According to transition-state theory on rev-vdW-DF2//r²SCAN+rVV10, the reaction Si-H* + Al(NMe2)3 → Si-Al(NMe2)2* + HNMe2 (ligand exchange on a hydrogen-ended surface) on H-saturated Si(100)-2×1 (two H per dimer, one on each Si) (1.18 nm² surface cell) (remark: not checked against measurements) has a log10 of the rate constant of crossing the barrier in s⁻¹ (from the adsorbed state, 100 °C) of 3.4, a log10 of the rate constant of crossing the barrier in s⁻¹ (from the adsorbed state, 200 °C) of 5.4, a log10 of the rate constant of crossing the barrier in s⁻¹ (from the adsorbed state, 300 °C) of 6.7 and a log10 of the rate constant of crossing the barrier in s⁻¹ (from the adsorbed state, 400 °C) of 7.7. According to transition-state theory on rev-vdW-DF2//r²SCAN+rVV10, the reaction O-H* + AlH3(NEtMe2) → O-AlH2(NEtMe2)* + H2 (first ligand exchange) on α-cristobalite SiO2(101) with 4.9 single silanols per nm² (1.63 nm² cell) (remark: r2SCAN+rVV10 missed its lab check on barriers) has a log10 of the rate constant of crossing the barrier in s⁻¹ (from the adsorbed state, 100 °C) of 5.9, a log10 of the rate constant of crossing the barrier in s⁻¹ (from the adsorbed state, 200 °C) of 7.2, a log10 of the rate constant of crossing the barrier in s⁻¹ (from the adsorbed state, 300 °C) of 8.0 and a log10 of the rate constant of crossing the barrier in s⁻¹ (from the adsorbed state, 400 °C) of 8.6. At the transition-state theory on ωB97M-V//r²SCAN+rVV10 level, the ligand transfer F* + SOCl2 → Cl* + SOFCl, which hands Cl to a top In atom (originally bonded to 3 O and 3 F) on fluorinated In2O3(111) surface of the bixbyite phase at a F coverage of 3.4 nm⁻² (surface unit cell of 1.78 nm²) (remark: r2SCAN+rVV10 missed its lab check on barriers; a higher saddle may lie on the way; the barrier may be largely the molecule's release from another site; the products lie above the transition state; the reagent may bind far more strongly at the surface's O) shows a log10 of the rate constant of crossing the barrier in s⁻¹ (from the adsorbed state, 150 °C) of -4.5, a log10 of the rate constant of crossing the barrier in s⁻¹ (from the adsorbed state, 250 °C) of -1.3 and a log10 of the rate constant of crossing the barrier in s⁻¹ (from the adsorbed state, 350 °C) of 0.9. According to transition-state theory on ωB97M-V//r²SCAN+rVV10, the reaction B(C2H5)3(g) → B(C2H5)2* + C2H5* (dissociative adsorption; B(C2H5)2 goes to the Ga adatom and C2H5 to the Ga rest atom) at an adatom and the nearest rest atom (bare Ga and bare Ga) on clean GaN(0001)-2×2 with Ga adatoms (1.05 nm² cell) (remark: r2SCAN+rVV10 missed its lab check on barriers) has a log10 of the rate constant of crossing the barrier in s⁻¹ (from the adsorbed state, 700 °C) of 9.3, a log10 of the rate constant of crossing the barrier in s⁻¹ (from the adsorbed state, 900 °C) of 10.0 and a log10 of the rate constant of crossing the barrier in s⁻¹ (from the adsorbed state, 1100 °C) of 10.5. According to transition-state theory on rev-vdW-DF2//r²SCAN+rVV10, the reaction SiH2CH3* + H* → SiH2* + CH4(g) (elimination from an adsorbed fragment; the group's CH3 leaves with the other site's H) at two bonded surface atoms (Ge-SiH2CH3 and Ge-H) on H/Ge(110) surface, H-covered everywhere but the reaction site (surface cell area 1.36 nm²) (remark: not checked against measurements) has a log10 of the rate constant of crossing the barrier in s⁻¹ (from the start of the path, 300 °C) of -6.9, a log10 of the rate constant of crossing the barrier in s⁻¹ (from the start of the path, 400 °C) of -3.9 and a log10 of the rate constant of crossing the barrier in s⁻¹ (from the start of the path, 500 °C) of -1.7. At the transition-state theory on rev-vdW-DF2//r²SCAN+rVV10 level, the reaction SiH2Cl2 → SiH2Cl* + Cl* (dissociative adsorption) on bare anatase TiO2(101) (1.16 nm² cell) (remark: r2SCAN+rVV10 missed its lab check on barriers; other bonds change too) shows a log10 of the rate constant of crossing the barrier in s⁻¹ (from the adsorbed state, 400 °C) of 10.3. At the transition-state theory on r²SCAN+rVV10 level, the etch step *RuCl3 + *Cl → RuCl4(g) (the Ru is an adatom, and takes Cl from the terrace) on Ru(10-10) with 1.1 Cl/nm² on the terrace (surface unit cell of 0.92 nm²) (remark: not checked against measurements; r2SCAN+rVV10's magnetism here may be an artefact; the products lie above the transition state) shows a log10 of the rate constant of crossing the barrier in s⁻¹ (25 °C) of 3.6, a log10 of the rate constant of crossing the barrier in s⁻¹ (250 °C) of 7.5 and a log10 of the rate constant of crossing the barrier in s⁻¹ (600 °C) of 9.6. At the transition-state theory on rev-vdW-DF2//r²SCAN+rVV10 level, the reaction N2H4 → NH2* + NH2* (dissociative adsorption) on bare Cu(111) (0.88 nm² cell) (remark: r2SCAN+rVV10 missed its lab check on barriers) shows a log10 of the rate constant of crossing the barrier in s⁻¹ (from the adsorbed state, 300 °C) of 7.4 and a log10 of the rate constant of crossing the barrier in s⁻¹ (from the adsorbed state, 400 °C) of 8.4.